Computed values

amorphous HfO2 with 6.7 OH per nm², reaction O-H* + HfCp2Me2 → O-Hf(C5H5)2Me* + CH4 (HfCp2Me2 = bis(cyclopentadienyl)dimethylhafnium) at a full inhibitor layer of aniline (bound by aniline + OH* → C6H6N* + H2O; 4.2 per nm²), 1.19 nm² cell by r2SCAN+rVV10 (remark: not checked against measurements; from a constrained structure, not a true saddle; one patch of a glass that a learned potential made) → ETS relative to the separated reactants 5.23 eV, energy barrier with respect to the adsorbed state 5.90 eV, shift of the transition-state energy by the inhibitor, inhibited less uninhibited surface, each at its best site 5.67 eV
bare Mo(110) versus amorphous Si3N4 with surface densities of 4.3 nm⁻² NH2 and 4.3 nm⁻² NH, initial uptake of bis(cyclopentadienyl)dihydridomolybdenum after the inhibitor acetylacetone (enol) (100 Pa; a full layer wherever it stays), at 10 Pa precursor by transition-state theory on r2SCAN+rVV10 (no better than guessing on published processes) (remark: this method missed its lab check on sticking probabilities; first steps on ideal surfaces, not a film's selectivity; one patch of a glass that a learned potential made; the slab has a lower form; this approach missed its lab check on selectivity; uptake on Mo(110) may be too high) → log10(R_Mo(110)/R_Si3N4) for uptake at 150 °C -19.3, log10(R_Mo(110)/R_Si3N4) for uptake at 250 °C -15.6, log10(R_Mo(110)/R_Si3N4) for uptake at 350 °C -13.0